DFT results

Hf4Zr3C2N5 [I4mm] / r²SCAN+D3(BJ)-ATM / average DOS within approximately ±0.4 eV of the Fermi level: 0.262 states/eV per atom
Ge9Si2C [P3m1], P substituting for Si (site 2 of 2), 1 in 6 / DFT-PBEsol / average DOS within approximately ±0.4 eV of the Fermi level: 0.168 states/eV per atom